Computed values

According to PBE+U, A-site-ordered perovskite Cu<sub>3</sub>Mn<sub>4</sub>ThO<sub>12</sub> has an energy of formation of -1.85 eV/atom.
At the PBEsol level, CoOsIr [P3m1] shows an energy of formation of 0.03 eV/atom.
At the r²SCAN level, Y<sub>2</sub>SnICl [P2/m] shows an energy of formation of -1.53 eV/atom.
According to r²SCAN, MnPdF5 [P-1] has an energy of formation of -2.18 eV/atom.
At the r²SCAN level, LiVO2 [Cm] (no spin) shows an energy of formation of -2.51 eV/atom.
According to r2SCAN+U, LiCuNiF6 [P42nm] has an energy of formation of -2.26 eV/atom.
At the r²SCAN level, BaPtIn<sub>4</sub> [Cmcm] shows an energy of formation of -0.62 eV/atom.
At the r2SCAN+rVV10 level, ZnIn2Se4 [P-42m] shows an energy of formation of -0.73 eV/atom.
According to r2SCAN+U, Fe<sub>2</sub>CrO<sub>3</sub>F<sub>3</sub> [P-1] has an energy of formation of -2.23 eV/atom.
According to r2SCAN+rVV10, CaZn<sub>2</sub>Bi<sub>2</sub> [P-3m1] has an energy of formation of -0.35 eV/atom.
At the PBE level, TbPt2B [#180] shows an energy of formation of -1.00 eV/atom.
According to r²SCAN, Sr<sub>2</sub>ScGaO<sub>5</sub> [Ima2] has an energy of formation of -3.08 eV/atom.
At the r2SCAN+rVV10 level, Li<sub>5</sub>Nd<sub>4</sub>C [I4mm] shows an energy of formation of 0.01 eV/atom.
At the r2SCAN+rVV10 level, Rb<sub>3</sub>Bi<sub>2</sub>Br<sub>9</sub> [P1] shows an energy of formation of -1.34 eV/atom.
According to r2SCAN+rVV10, KNi<sub>2</sub>AlO<sub>6</sub> [Cmcm] has an energy of formation of -1.79 eV/atom.
At the r²SCAN level, CsMnO<sub>4</sub> [I4<sub>1</sub>/amd] (spin-unpolarized) shows an energy of formation of -1.59 eV/atom.
At the r²SCAN level, Cd2Re6O3N9 [R3] shows an energy of formation of -0.31 eV/atom.
According to r2SCAN+D4, BiAu2Br5 [I4/m] has an energy of formation of -0.41 eV/atom.
According to r2SCAN+rVV10, Li<sub>2</sub>MnTeO<sub>6</sub> [P-31c] has an energy of formation of -1.87 eV/atom.
At the r²SCAN level, ZrBe<sub>2</sub> [P6/mmm] shows an energy of formation of -0.19 eV/atom.
At the PBEsol level, LiH<sub>6</sub>AsO<sub>6</sub> [P3] shows an energy of formation of -1.27 eV/atom.
At the PBE level, FeICl<sub>2</sub> [C2] shows an energy of formation of -0.60 eV/atom.
At the r2SCAN+rVV10 level, Tl<sub>2</sub>Al<sub>4</sub>Te<sub>9</sub> [P4/m] shows an energy of formation of -0.45 eV/atom.
According to r²SCAN, KRh<sub>2</sub>B<sub>2</sub> [Fddd] has an energy of formation of -0.24 eV/atom.